compound & case & functional & remark & result \\
\hline
amorphous InGaZnO$_{4}$ generated with a cooling rate of 3 K/ps & In atom (bonded to 5 O; 2.57 Å from the defect) at interstitial H (charge -1; as a hydroxyl; nearest metals In at 2.5 Å, Zn at 2.6 Å, In at 2.6 Å, Ga at 2.8 Å and Zn at 2.8 Å) & LAK on r²SCAN geometries & such values missed their lab check, which had only other elements; a learned potential made the glass; it may ionize in a larger cell; metals trap two of the electrons, and in HSE06 such forms are almost never as stable as charge +1 & C_Q(¹¹⁵In) 84 MHz \\
amorphous In$_{2}$O$_{3}$ (a-In$_{2}$O$_{3}$) & In atom (bonded to 6 O at 2.11 to 2.25 Å) (the higher in coupling of 2 such), defect-free, melt-quenched sample 4 & r²SCAN & such values missed their lab check, which had only other elements; a learned potential made the glass & C_Q(¹¹⁵In) 182 MHz; electric field gradient asymmetry parameter 0.65 \\
amorphous In-Ga-Zn-O (In:Ga:Zn = 4:2:3) & In atom (bonded to 5 O; 3.57 Å from the defect) at an O vacancy (charge 0; the missing O was bonded to 2 In and 1 Ga; nearest metals Ga at 1.4 Å, In at 1.8 Å, In at 2.3 Å, Zn at 2.7 Å and Zn at 3.4 Å) & r²SCAN & such values missed their lab check, which had only other elements; a learned potential made the glass; the sign means little, as η is near 1 & C_Q(¹¹⁵In) 165 MHz; electric field gradient asymmetry parameter 0.99 \\
a-In-Zn-O (cation ratio In:Zn = 1:2) & In atom (neighbours O at 2.06, 2.11, 2.14, 2.17 and 2.20 Å; nearest metal Zn at 2.99 Å; 2.36 Å from the defect) at an O vacancy (charge +2; the missing O was bonded to 3 In and 2 Zn; nearest metals Zn at 2.2 Å, In at 2.4 Å, In at 2.4 Å, Zn at 2.4 Å and In at 2.6 Å) & LAK on r²SCAN geometries & such values missed their lab check, which had only other elements; a learned potential made the glass & C_Q(¹¹⁵In) 230 MHz; electric field gradient asymmetry parameter 0.84 \\
amorphous In-Ga-Zn-O (In:Ga:Zn = 2:2:1) & In atom (bonded to 6 O at 2.10 to 2.25 Å), defect-free, melt-quenched sample 8 & HSE06 on r²SCAN geometries & such values missed their lab check, which had only other elements; a learned potential made the glass & C_Q(¹¹⁵In) 133 MHz \\
amorphous In-Ga-Zn-O (In:Ga:Zn = 10:1:1) & In atom (bonded to 6 O at 2.15 to 2.27 Å), defect-free, melt-quenched sample 1 & LAK on r²SCAN geometries & such values missed their lab check, which had only other elements; a learned potential made the glass & C_Q(¹¹⁵In) 99 MHz \\
amorphous In-Ga-Zn-O (In:Ga:Zn = 2:1:2) & In atom (bonded to 6 O at 2.13 to 2.26 Å), defect-free, melt-quenched sample 3 & LAK on r²SCAN geometries & such values missed their lab check, which had only other elements; a learned potential made the glass & C_Q(¹¹⁵In) -186 MHz \\
amorphous In-Ga-Zn-O (In:Ga:Zn = 2:1:1) & In atom (neighbours O at 2.14, 2.14, 2.24, 2.27, 2.32 and 2.56 Å; nearest metal Ga at 3.10 Å; 1.98 Å from the defect) at an O vacancy (charge +2; the missing O was bonded to 1 In and 2 Ga; nearest metals In at 2.0 Å, Ga at 2.6 Å, Ga at 2.7 Å, Zn at 3.1 Å and Zn at 3.3 Å) & HSE06 on r²SCAN geometries & such values missed their lab check, which had only other elements; a learned potential made the glass & C_Q(¹¹⁵In) 257 MHz; electric field gradient asymmetry parameter 0.69 \\
amorphous In-Ga-Zn oxide (In:Ga:Zn = 1:1:2) & In atom (bonded to 5 O; 3.50 Å from the defect) at interstitial H (charge -1; as a hydroxyl; nearest metals Zn at 2.4 Å, Zn at 2.5 Å, In at 2.7 Å, Zn at 2.8 Å and Zn at 3.3 Å) & LAK on r²SCAN geometries & such values missed their lab check, which had only other elements; a learned potential made the glass; metals trap two of the electrons, and in HSE06 such forms are almost never as stable as charge +1; includes a lasting rearrangement of the glass & C_Q(¹¹⁵In) 264 MHz \\
amorphous In-Ga-Zn oxide (In:Ga:Zn = 3:1:2) & In atom (bonded to 5 O and 1 H; to 5 O without the defect; 1.90 Å from the defect) at interstitial H (charge -1; as H on metal; nearest metals Zn at 1.8 Å, In at 1.9 Å, In at 2.8 Å, Zn at 3.1 Å and Ga at 3.3 Å) & HSE06 on r²SCAN geometries & such values missed their lab check, which had only other elements; a learned potential made the glass; usually not the lowest form at this charge & C_Q(¹¹⁵In) 265 MHz \\
amorphous In-Ga-Zn oxide (In:Ga:Zn = 1:4:1) & In atom (bonded to 5 O at 2.03 to 2.35 Å), defect-free, quenched sample 2 & r²SCAN & such values missed their lab check, which had only other elements; a learned potential made the glass & C_Q(¹¹⁵In) -300 MHz; electric field gradient asymmetry parameter 0.30 \\
a-In-Ga-O (cation ratio In:Ga = 3:1) & In atom (bonded to 6 O at 2.05 to 2.34 Å), defect-free, melt-quenched sample 2 & r²SCAN with semicore states & such values missed their lab check, which had only other elements; a learned potential made the glass & C_Q(¹¹⁵In) 150 MHz \\
amorphous In-Ga-Zn-O (In:Ga:Zn = 4:1:1) & In atom (bonded to 6 O; 2.53 Å from the defect) at interstitial H (charge +1; as a hydroxyl; nearest metals Ga at 2.5 Å, In at 2.5 Å, In at 2.5 Å, Zn at 2.7 Å and In at 3.3 Å) & HSE06 on r²SCAN geometries & such values missed their lab check, which had only other elements; a learned potential made the glass & C_Q(¹¹⁵In) 222 MHz \\
amorphous In-Ga-Zn-O (In:Ga:Zn = 3:1:1) & In atom (bonded to 5 O at 2.06 to 2.35 Å), defect-free, melt-quenched sample 4 & r²SCAN with semicore states & such values missed their lab check, which had only other elements; a learned potential made the glass & C_Q(¹¹⁵In) -314 MHz \\
amorphous In-Ga-Zn oxide (In:Ga:Zn = 5:1:3) & In atom (bonded to 5 O; 3.60 Å from the defect) at an O vacancy holding one H (charge -1; as H on metal; the missing O was bonded to 3 In and 1 Zn; nearest metals In at 1.7 Å, Zn at 2.1 Å, In at 2.5 Å, In at 2.6 Å and In at 3.4 Å) & r²SCAN & such values missed their lab check, which had only other elements; a learned potential made the glass; it may ionize in a larger cell; metals trap two of the electrons, and in HSE06 such forms are almost never as stable as charge +1 & C_Q(¹¹⁵In) -173 MHz; electric field gradient asymmetry parameter 0.36 \\